Computed values

Within revPBE, the (0 1 0) surface plane of MoIrO5 (space group Amm2, #38) (3.9 Å thick) (remark: doubtful: it includes the strain energy of another functional's geometry) is found to have an E_surf of 0.34 J/m².